Calculated properties

HSE06 gives NaInAl2Br8 (P-3m1) a computed least direct gap of 4.67 eV and a computed band gap with spin-orbit coupling of 4.22 eV.
r2SCAN predicts that tetragonal Ni₂ZrGe₃ (I4/mmm) has a volume of 15 Å³/atom.
r2SCAN predicts that orthorhombic Cu₄Pt₃Ni (Immm) has an elastic constant (C11) of 237 GPa, an elastic constant (C12) of 171 GPa, an elastic constant (C13) of 175 GPa, an elastic constant (C22) of 262 GPa, an elastic constant (C23) of 172 GPa and an elastic constant (C33) of 265 GPa.
r2SCAN gives triclinic RhMgLa₂O₆ (P1̄) a resistivity times mean free path along worst axis of 122 ×10⁻¹⁶ Ω m² and a spin polarisation of current of -100 %.
r²SCAN+rVV10 predicts that CaAuSb (R3m) has a states at Fermi level with spin-orbit coupling of 0.17 per eV per atom.
r²SCAN+rVV10 gives tetragonal Re₂Tl₃NBr₁₀ (I4/mmm) a volume of 30 Å³/atom.
r²SCAN+U gives Cr2Ti4O11 (P-1) a mean electron effective mass of 2.10 m_e.
r²SCAN+U+rVV10 shifted to the HSE06 gap gives monoclinic WTl₂Br₄Cl₂ (C2/m) a computed onset above band gap of 1.04 eV, an onset of direct absorption at 10 per μm of 3.41 eV, a direct absorption at 589 nm of 1.1 per μm and an efficiency of an ideal solar cell 0.5 μm thick by direct absorption of 9.2 %.